{"compound": "hydrolysis of B(OH)2–OB(OH)2 (a cluster mimicking B2O3) at the B–O bond promoted by H3PO4(aq)", "system": "3 additional explicit water molecules, 1 M etchant, associative mechanism", "method": "ωB97M-V/C-PCM//B3LYP-D4", "remark": "this method missed its lab check", "maximum Gibbs energy rise from the reactants or any minimum to a later transition state at 25 °C [kJ mol⁻¹]": 41.7, "decadic logarithm of the Eyring–Polanyi rate per bond in s⁻¹ at 25 °C with etchant at 1 mol dm⁻³": 5.5}
{"compound": "OH⁻ attack on a Hf(OH)2F-OHf(OH)3 cluster representing HfO2 with Hf–O bond rupture in aqueous medium", "system": "3 additional explicit water molecules, 1 M etchant, hydrolysis", "method": "ωB97M-V/SMD//B3LYP-D4", "remark": "this method missed its lab check; the metal has fewer neighbors than in many solids, so may react far more easily than its film; the metal may hold too few waters; ωB97M-V's barriers on metals are below measured ones; forms with a further bridge, which can be much lower, were left out", "maximum Gibbs energy rise from the reactants or any minimum to a later transition state at 25 °C [kJ mol⁻¹]": 56.8, "decadic logarithm of the Eyring–Polanyi rate per bond in s⁻¹ at 25 °C with etchant at 1 mol dm⁻³": 2.8}
{"compound": "aqueous cleavage of the Si-N bond of Si(NH2)3-NH2 (a cluster model of silicon nitride) by water (helped by NH4⁺)", "system": "plus 3 explicit H2O, etchant conc. 1 M, proceeding associatively on a path other than the lowest found", "method": "LC-ωPBE-D3(BJ)/SMD//B3LYP-D4", "remark": "this method missed its lab check; ωB97M-V's Si-N barriers are far below those from measured etch rates", "maximum Gibbs energy rise from the reactants or any minimum to a later transition state at 25 °C [kJ mol⁻¹]": 45.5}
{"compound": "the aqueous cleavage of the Si-Si bond of SiH2-SiH2 in the ring SiH2(SiH2)4 (a cluster model of amorphous silicon) by F⁻", "system": "3 further explicit waters, etchant at 1 mol/L, an alternative to the lowest path found, associative path", "method": "r2SCAN-D4/SMD//B3LYP-D4", "remark": "this method missed its lab check; rough, as a constrained structure stands in for a saddle", "maximum Gibbs energy rise from the reactants or any minimum to a later transition state at 25 °C [kJ mol⁻¹]": 78.3}
{"compound": "aqueous Si(OH)3-OPO(OH)2 + H3O⁺ reaction (acid hydrolysis of the Si–O bond, cluster model of phosphosilicate glass)", "system": "3 additional explicit water molecules, 1 M etchant, associative mechanism", "method": "ωB97M-V/SMD//B3LYP-D4", "remark": "this method missed its lab check; probably too high, as the hydronium must stay beside the bond", "maximum Gibbs energy rise from the reactants or any minimum to a later transition state at 25 °C [kJ mol⁻¹]": 59.1, "decadic logarithm of the Eyring–Polanyi rate per bond in s⁻¹ at 25 °C with etchant at 1 mol dm⁻³": 2.4, "log_10 of the per-bond second-order Eyring rate constant (M⁻¹ s⁻¹) at 25 °C in the dilute limit": 2.4}
{"compound": "aqueous cleavage of the Si-O bond of SiF3-OH by OH⁻", "system": "plus 3 explicit H2O, etchant conc. 1 M, proceeding associatively on a path other than the lowest found", "method": "DLPNO-CCSD(T)/CBS//B3LYP-D4 plus ωB97M-V/SMD solvation", "remark": "this method missed its lab check", "maximum Gibbs energy rise from the reactants or any minimum to a later transition state at 25 °C [kJ mol⁻¹]": 80.3}
{"compound": "the aqueous cleavage of the Si-N bond of Si(NH2)3-NHSi(CH3)3 (a cluster model of SiCN) by water (helped by H3PO4)", "system": "3 further explicit waters, etchant at 1 mol/L, an alternative to the lowest path found, associative path", "method": "LC-ωPBE-D3(BJ)/SMD//B3LYP-D4", "remark": "this method missed its lab check; ωB97M-V's Si-N barriers are far below those from measured etch rates", "maximum Gibbs energy rise from the reactants or any minimum to a later transition state at 25 °C [kJ mol⁻¹]": 99.5}
{"compound": "Ge–Sn bond cleavage in GeF3-SnH3 (a cluster model of GeSn) by HF in aqueous solution", "system": "with 3 extra explicit solvent waters and 1 molar etchant, a second alternative (associative) to the lowest-lying pathway found", "method": "LC-ωPBE-D3(BJ)/SMD//B3LYP-D4", "remark": "this method missed its lab check", "maximum Gibbs energy rise from the reactants or any minimum to a later transition state at 25 °C [kJ mol⁻¹]": 209.3}